Calculated properties

At the TASK level, Ce2CN2O2 [P-3m1] (on the lattice of Yb2CN2O2) shows a density of states within about 0.2 eV of the Fermi level of 0.906 states/eV per atom, a spin polarisation near the Fermi level of 100 % and a largest spin moment on one atom of 0.886 μB.
According to DFT-LDA, LaB₆ (lanthanum hexaboride) [#221] has a density of states within about 0.2 eV of the Fermi level of 0.125 states/eV per atom.
At the DFT (PBEsol) level, MnNi5Ga4 [P4/mmm] (at 5 GPa) shows a density of states within about 0.2 eV of the Fermi level of 0.516 states/eV per atom, a spin polarisation near the Fermi level of -7.80 % and a largest spin moment on one atom of 3.229 μB.
According to r2SCAN meta-GGA, RuNb₅ [#65] has a density of states within about 0.2 eV of the Fermi level of 0.738 states/eV per atom.
At the r2SCAN meta-GGA level, HgCd₂Se₃ [#139] shows a density of states within about 0.2 eV of the Fermi level of 0.315 states/eV per atom.
At the DFT (PBEsol) level, Hf₃MgC [#221] shows a density of states within about 0.2 eV of the Fermi level of 0.435 states/eV per atom, a shear modulus (Hill average) of 98.86 GPa, a Young's modulus (Hill average) of 240.6 GPa, an elastic constant C11 of 306.9 GPa, an elastic constant C12 of 58.99 GPa and an elastic constant C44 of 84.95 GPa.
At the MS-PBEl level, ordered Cd₀.₄Hg₀.₆S₀.₄Te₀.₆ [#44] (under 6 GPa pressure) shows a density of states within about 0.2 eV of the Fermi level of 0.348 states/eV per atom.
According to r2SCAN meta-GGA, hexagonal close-packed ruthenium metal (-0.8% (0001) biaxial strain) has a density of states within about 0.2 eV of the Fermi level of 0.751 states/eV per atom, a mean Fermi velocity of 7.288 10⁵ m/s, an energy relative to the unstrained cell of 3.863 meV/atom and a mean in-plane stress, positive in tension of -5.760 GPa.
At the DFT (PBEsol) level, CuPtWNb [#25] (under 4 GPa pressure) shows a density of states within about 0.2 eV of the Fermi level of 0.687 states/eV per atom and a mean Fermi velocity of 3.887 10⁵ m/s.
According to r2SCAN meta-GGA, Li2CaAg2Sb2 [R-3m] has a density of states within about 0.2 eV of the Fermi level of 0.114 states/eV per atom.
At the r2SCAN meta-GGA level, Cu₂AgNi₃ [#156] shows a density of states within about 0.2 eV of the Fermi level of 0.776 states/eV per atom, a spin polarisation near the Fermi level of -57.32 % and a largest spin moment on one atom of 0.744 μB.
At the DFT-LDA level, Sn₂NbS₆ [#12] (-1.5% uniaxial strain parallel to [001]) shows a density of states within about 0.2 eV of the Fermi level of 0.231 states/eV per atom.